1. a free-standing (111) film of 5 cation layers cut from cubic P-43m HfO2, with 2 × (O replaced by NH) on each face per 44 Å² cell: r²SCAN+rVV10 (remark: not checked against measurements; the film left that phase as it relaxed, and what it became depends on the search; sensitive to the arrangement of H) abs. face-to-face vacuum-level offset 1.94 eV
2. a free-standing (001) film of 6 cation layers cut from monoclinic (P21/c) ZrO2, with 2 HF taken up on each face per 27 Å² cell: r²SCAN on r²SCAN+rVV10 geometries (remark: not checked against measurements; sensitive to the arrangement of H) abs. face-to-face vacuum-level offset 0.00 eV